Calculated properties

Formula & Case & Method & Remark & Binding energy of occupied level 7 (counted from the highest, with levels of like energy grouped) [eV] & Binding energy of occupied level 8 (counted from the highest, with levels of like energy grouped) [eV] & Binding energy of occupied level 9 (counted from the highest, with levels of like energy grouped) [eV] & Binding energy of occupied level 10 (counted from the highest, with levels of like energy grouped) [eV] & Binding energy of occupied level 11 (counted from the highest, with levels of like energy grouped) [eV] & Binding energy of occupied level 12 (counted from the highest, with levels of like energy grouped) [eV] \\
\hline
gaseous WF3Cl & name: chlorotrifluorotungsten & G0W0@ωB97X-D3(BJ)//ωB97X-D3(BJ) & not checked against measurements; a ground state's spin is unsure & 16.4 & 16.9 & 17.5 & 18.5 & 25.8 & 36.8 \\